Crystal; Space group; Method; Result; measured
pyrochlore Lu₂Ge₂O₇; -; DFT-r2SCAN; "density 8.53 g/cm³; energy above competing phases -41 meV/atom; cohesive energy 6.14 eV/atom"; -
Ir3InB4; P63/m; DFT-r2SCAN; "density 13.74 g/cm³; energy above competing phases 216 meV/atom; cohesive energy 6.07 eV/atom; states at Fermi level 0.09 per eV per atom"; -
Ca2MgAs2; Cmc21; r²SCAN+rVV10; "density 3.38 g/cm³; energy above competing phases -9 meV/atom; cohesive energy 3.74 eV/atom"; -
trigonal Ag₂HfCl₆; P3̄1m; rev-vdW-DF2; "density 4.43 g/cm³; energy above competing phases 12 meV/atom"; -
MgBeNH; P3m1; DFT-r2SCAN; "density 2.40 g/cm³; energy above competing phases 119 meV/atom; cohesive energy 3.90 eV/atom"; -
orthorhombic Ta₃N₅; Cmcm; r²SCAN+rVV10; "density 10.00 g/cm³; energy above competing phases -71 meV/atom; cohesive energy 7.44 eV/atom"; density 9.85 g/cm³
rhombohedral BaSnAs₂O₆; R3̄m; DFT-r2SCAN; "density 5.47 g/cm³; energy above competing phases 24 meV/atom; cohesive energy 4.72 eV/atom"; -
orthorhombic ZnTiN₂; Pmc2₁; r²SCAN+rVV10; "density 4.95 g/cm³; cohesive energy 5.15 eV/atom"; -
hexagonal GdPdZn; P6̄2m; DFT-r2SCAN; "density 9.18 g/cm³; energy above competing phases 8 meV/atom; cohesive energy 3.91 eV/atom; states at Fermi level 0.63 per eV per atom"; -
orthorhombic YNiB₄; Cmmm; DFT-r2SCAN; "density 5.49 g/cm³; energy above competing phases 66 meV/atom; cohesive energy 6.16 eV/atom; states at Fermi level 0.33 per eV per atom"; -
NaCl-type KBr; -; DFT-r2SCAN; "density 2.74 g/cm³; energy above competing phases -304 meV/atom; cohesive energy 3.08 eV/atom"; density 2.75 g/cm³ (cubic, specific gravity), cohesive energy 3.08 eV per atom (NaCl type)
monoclinic Na₂AlH₅; C2/c; DFT-r2SCAN; "density 1.52 g/cm³; cohesive energy 2.40 eV/atom"; -